At the r²SCAN level, AuPTe in Cm (uniaxial [010] strain of -2.4%) (remark: doubtful: it relaxed to a cell whose proportions differ from the given one's by over 8%) shows a density of states within about 0.2 eV of the Fermi level of 0.231 states/eV per atom, a mean Fermi velocity of 6.388 10⁵ m/s, an energy relative to the unstrained cell of 5.032 meV/atom and a uniaxial stress, positive in tension of -2.714 GPa.
According to rSCAN, cubic perovskite NbBaO₃ in Pm3̄m (under biaxial strain of +0.5% in the (111) plane) has a density of states within about 0.2 eV of the Fermi level of 0.255 states/eV per atom.
According to SCAN, AlNiIrNb in P4₂/mmc has a density of states within about 0.2 eV of the Fermi level of 0.630 states/eV per atom.
At the optB86b-vdW level, Ga₂Cu₃Pt₃ in Pmmm shows a density of states within about 0.2 eV of the Fermi level of 0.257 states/eV per atom.
According to r²SCAN, Co3As in Pm-3n has a density of states within about 0.2 eV of the Fermi level of 0.886 states/eV per atom, a spin polarisation near the Fermi level of -70.55 %, an elastic constant C11 of 312.4 GPa, an elastic constant C12 of 107.3 GPa, an elastic constant C44 of -3.37 GPa and a largest spin moment on one atom of 1.706 μB.
At the mBEEF level, rutile VO₂ in P4₂/mnm ([110]–[001] shear strain: +2.25%) shows a density of states within about 0.2 eV of the Fermi level of 0.448 states/eV per atom, a spin polarisation near the Fermi level of 100 % and a largest spin moment on one atom of 1.186 μB.
At the HSE06 level, RuNi3Al4 in P4/mmm shows a density of states within about 0.2 eV of the Fermi level of 0.281 states/eV per atom, a shear modulus (Hill average) of 94.98 GPa, a Young's modulus (Hill average) of 243.5 GPa, an elastic constant C11 of 337.6 GPa, an elastic constant C12 of 79.99 GPa and an elastic constant C13 of 137.0 GPa.
According to HISS+SOC, Au₄Pd₃Sc₂ in C2/m has a density of states within about 0.2 eV of the Fermi level of 0.369 states/eV per atom.
According to PBEsol, GaMnGe in P4/nmm (under biaxial strain of -1% in the (001) plane) has a density of states within about 0.2 eV of the Fermi level of 0.586 states/eV per atom, a spin polarisation near the Fermi level of -55.60 %, a largest spin moment on one atom of 1.724 μB, an energy relative to the unstrained cell of 2.600 meV/atom and a mean in-plane stress, positive in tension of -2.850 GPa. Experiment gives unstrained GaMnGe (Cu2Sb type, P4/nmm) an ordered moment of 1.66 μB (for Mn, M(I) site).
According to AM05, CeAl in Cmcm has a density of states within about 0.2 eV of the Fermi level of 2.253 states/eV per atom and a mean Fermi velocity of 1.836 10⁵ m/s.
According to AM05, In2Ni3As in R-3m has a density of states within about 0.2 eV of the Fermi level of 0.501 states/eV per atom.
At the MS-B86bl level, CuLi₈ in C2/m (cell parameters taken from Ag₈Cu) shows a density of states within about 0.2 eV of the Fermi level of 0.413 states/eV per atom.